Computed values

hexagonal tantalum nitride [P-6m2], WC-type structure, in shear on (11-22) along [11-2-3], other stresses relaxed / DFT-r2SCAN / stiffness of the softest long-wavelength acoustic wave (at 24.5% shear strain) 10.8 GPa
Ta [Im-3m], under a constant hydrostatic tension of 2 GPa, in shear on (112) along [-1-11], other stresses relaxed, stress and strain counted from the hydrostatic state / DFT-r2SCAN / stiffness of the softest long-wavelength acoustic wave (at 10.5% shear strain) 28.0 GPa / stiffness of the softest long-wavelength acoustic wave (at 14% shear strain) 13.7 GPa
cubic titanium nitride [Fm-3m], in uniaxial strain normal to (111), lateral lattice held / DFT-r2SCAN (remark: past the first instability in r2SCAN) / stiffness of the softest long-wavelength acoustic wave (at 15% tensile strain) 46.3 GPa / stiffness of the softest long-wavelength acoustic wave (at 24% tensile strain) -41.0 GPa / stiffness of the softest long-wavelength acoustic wave (at 36% tensile strain) -124.0 GPa
cubic rhodium metal [Fm-3m], in tension along [210], other stresses relaxed / DFT-r2SCAN / stiffness of the softest long-wavelength acoustic wave (at 8.8% tensile strain) 22.1 GPa
RuAl [Pm-3m], in shear on (123) along [-1-11], other stresses relaxed / DFT-r2SCAN (remark: past the first instability in r2SCAN) / stiffness of the softest long-wavelength acoustic wave (at 21% shear strain) 41.2 GPa / stiffness of the softest long-wavelength acoustic wave (at 24.5% shear strain) -7.0 GPa
cubic gold [Fm-3m], in shear on (110) along [001], other stresses relaxed / DFT-r2SCAN (remark: past the first instability in r2SCAN) / stiffness of the softest long-wavelength acoustic wave (at 10.5% shear strain) -3.7 GPa / stiffness of the softest long-wavelength acoustic wave (at 12.2% shear strain) -4.5 GPa
hexagonal silicon nitride [P6_3/m], β-Si3N4-type structure, in compression along [0001], other stresses relaxed / DFT-r2SCAN / stiffness of the softest long-wavelength acoustic wave (at 10% compressive strain) 19.0 GPa
PtAl2 [Fm-3m], fluorite-type structure, in shear on (001) along [100], other stresses relaxed / DFT-r2SCAN / stiffness of the softest long-wavelength acoustic wave (at 7% shear strain) 11.7 GPa / stiffness of the softest long-wavelength acoustic wave (at 8.8% shear strain) 11.0 GPa
cubic silicon [Fd-3m], in shear on (111) along [-1-12], other stresses relaxed / DFT-r2SCAN (remark: past the first instability in r2SCAN) / stiffness of the softest long-wavelength acoustic wave (at 24.5% shear strain) -4.6 GPa
CoSi2 [Fm-3m], fluorite-type structure, in uniaxial strain normal to (100), lateral lattice held / DFT-r2SCAN (remark: run without spin, though a magnetic state lies lower at the highest stress) / stiffness of the softest long-wavelength acoustic wave (at 24% tensile strain) 28.0 GPa
tetragonal molybdenum disilicide [I4/mmm], C11b structure, in uniaxial strain normal to (100), lateral lattice held / DFT-r2SCAN (remark: past the first instability in r2SCAN) / stiffness of the softest long-wavelength acoustic wave (at 18% tensile strain) 55.9 GPa
NiAl [Pm-3m], in biaxial tension in (111), equal strains in the plane, free along its normal / DFT-r2SCAN (remark: past the first instability in r2SCAN) / stiffness of the softest long-wavelength acoustic wave (at 10% biaxial strain) 12.6 GPa / stiffness of the softest long-wavelength acoustic wave (at 16% biaxial strain) -4.1 GPa
Cu [Fm-3m], in tension along [100], other stresses relaxed / DFT-r2SCAN / stiffness of the softest long-wavelength acoustic wave (at 5% tensile strain) 11.4 GPa / stiffness of the softest long-wavelength acoustic wave (at 7.5% tensile strain) 4.4 GPa
cubic aluminum [Fm-3m], under a constant hydrostatic tension of 2 GPa, in shear on (111) along [11-2], other stresses relaxed, stress and strain counted from the hydrostatic state / DFT-r2SCAN / stiffness of the softest long-wavelength acoustic wave (at 10.5% shear strain) 14.6 GPa / stiffness of the softest long-wavelength acoustic wave (at 14% shear strain) 9.0 GPa
cubic carbon [Fd-3m], in biaxial tension in (110), equal strains in the plane, free along its normal / DFT-r2SCAN / stiffness of the softest long-wavelength acoustic wave (at 14% biaxial strain) 14.0 GPa
cubic iron [Im-3m], in shear on (110) along [1-10], other stresses relaxed / DFT-PBEsol / stiffness of the softest long-wavelength acoustic wave (at 21% shear strain) 16.4 GPa